{"formula": "clean (10-10)-oriented AlN surface", "case": "C atom (bonded to 3 H and Al, and to Al of the surface) of intact adsorbed AlMe3, at a coverage of 1.08/nm²", "xc": "HSE06 ΔSCF on r2SCAN+rVV10 geometries", "remark": "not checked against measurements; at best metastable, as a reacted form is lower", "C 1s core-level shift with respect to C bound to 3 H and Al in gaseous TMA [eV]": -0.65}
{"formula": "clean Mo(110)", "case": "C atom (bonded to O and 2 C, and to Mo of the surface; C-O 1.46 Å, C-C 1.47 to 1.50 Å, C-surface Mo 2.16 Å) of intact adsorbed hexafluoroacetylacetone (enol), at a coverage of 0.89/nm²", "xc": "RPBE ΔSCF on r2SCAN+rVV10 geometries", "remark": "not checked against measurements", "core-level C 1s binding-energy shift (relative to C bonded to O and 2 C in gaseous Hhfac, 1.31, 1.36 and 1.52 Å from its heavy neighbours, after adding the adsorbate-free surface's work function) [eV]": -3.57}
{"formula": "clean (110)-oriented RuAl surface", "case": "C atom (in C2H5Zn; bonded to 3 H and C) of reacted ZnEt2 (split into C2H5Zn (on Ru) and C2H5 (on Ru)), at a coverage of 1.00/nm²", "xc": "PBEsol ΔSCF on r2SCAN+rVV10 geometries", "remark": "not checked against measurements; other products may be lower; a charge-transfer final state, so the main line may lie higher", "shift in carbon 1s binding energy from that of C bonded to 3 H and C in diethylzinc (DEZ) vapor, once the pre-adsorption surface work function is added [eV]": -1.21}
{"formula": "surface-hydroxylated m-HfO2(-111) (2.3 OH_t and 2.3 OH_br per nm²)", "case": "C atom (in C13H17HfO; bonded to H, 2 C and Hf; one of 8 alike) of the adsorbed product of the step O-H* + Hf(MeCp)2Me(OMe) → O-Hf(MeCp)2(OMe)* + CH4, at a coverage of 0.76/nm²", "xc": "r2SCAN ΔSCF on r2SCAN+rVV10 geometries", "remark": "not checked against measurements; the product may have lower forms", "core-level C 1s binding-energy shift (relative to C bonded to H, 2 C and Hf in gaseous Hf(MeCp)2Me(OMe), 1.42, 1.42 and 2.50 Å from its heavy neighbours) [eV]": -0.04, "initial-state part of the C 1s shift (relative to C bonded to H, 2 C and Hf in gaseous Hf(MeCp)2Me(OMe), 1.42, 1.42 and 2.50 Å from its heavy neighbours) [eV]": 0.85, "final-state (screening) part of the C 1s shift (relative to C bonded to H, 2 C and Hf in gaseous Hf(MeCp)2Me(OMe), 1.42, 1.42 and 2.50 Å from its heavy neighbours) [eV]": -0.89}
{"formula": "Ru(0001), with a full layer of H in fcc hollows", "case": "C atom (in CH4, which has no bond to the surface; bonded to 4 H) of reacted CH3 (turned into CH4 (with H from the slab, with no bond to the surface)), coverage 0.99 per nm²", "xc": "RPBE ΔSCF on r2SCAN+rVV10 geometries", "remark": "not checked against measurements; other products may be lower", "ΔE_B(C 1s) relative to C bound to 4 H in CH4(g), with the adsorbate-free work function φ added to the Fermi-referenced E_B [eV]": -1.82}
{"formula": "dehydrated amorphous SiO2 with strained, exposed Si sites and 1.4 free OH/nm²", "case": "C atom (bonded to 3 H and C; C-C 1.48 Å) of intact adsorbed acetone, at a coverage of 0.69/nm²", "xc": "HSE06 ΔSCF on r2SCAN+rVV10 geometries", "remark": "not checked against measurements; one small patch, and a learned potential made the glass; the surface is metastable, as it has a lower form; at best metastable, as a reacted form is lower; less sure, as electrons probably drifted into a level that the hole pulls down", "core-level C 1s binding-energy shift (relative to C bonded to 3 H and C in gaseous acetone) [eV]": 1.49}
{"formula": "bare amorphous InGaZnO4", "case": "C atom (bonded to 3 H and C; 0.6 Å above the adsorbate-free surface's top heavy atom; one of 2 alike) of intact adsorbed AlEt3, coverage 0.86 per nm²", "xc": "r2SCAN ΔSCF on r2SCAN+rVV10 geometries", "remark": "not checked against measurements; one small patch, and a learned potential made the glass; at best metastable, as a reacted form is lower", "C 1s core-level shift with respect to C bound to 3 H and one C in gas-phase triethylaluminum [eV]": -0.62, "initial-state part of the C 1s shift (relative to C bonded to 3 H and C in gaseous AlEt3) [eV]": 0.58, "final-state (screening) part of the C 1s shift (relative to C bonded to 3 H and C in gaseous AlEt3) [eV]": -1.20}
{"formula": "Si(100)-(2×1):F with F–Si–Si–F dimers", "case": "C atom (in C2H5; bonded to 3 H and C) of reacted GaEt3 (split into C4H10FGa (with F from the slab, with no bond to the surface) and C2H5 (on Si)), at a coverage of 0.85/nm²", "xc": "PBEsol ΔSCF on r2SCAN+rVV10 geometries", "remark": "not checked against measurements; other products may be lower", "shift in carbon 1s binding energy from that of carbon bonded to 3 H and one C in gaseous triethylgallium (TEG) [eV]": 0.13}